{"compound": "initially bare Si(100), with buckled dimers (p(2×2)), after adding 13.5 F per nm²", "system": "one impact of a neutral 25 eV Ar atom, incident along the normal, aimed at a point 0.1 Å from the highest atom, which is F, on a line that passes 0.10 Å from F 1.0 Å above the top and 1.01 Å from Si 0.2 Å below the top, slab at 0 K, depths below the host's highest atom, negative above it", "method": "r²SCAN molecular dynamics", "remark": "one trajectory, not a mean", "kinetic energy of the slab (at 1.2 fs) [eV]": 0.00, "kinetic energy of the slab (at 7.1 fs) [eV]": 0.00, "kinetic energy of the slab (at 13.1 fs) [eV]": 0.09, "kinetic energy of the slab (at 19.9 fs) [eV]": 4.61, "kinetic energy of the slab (at 36.5 fs) [eV]": 17.65, "kinetic energy of the slab (at 61.2 fs) [eV]": 17.03}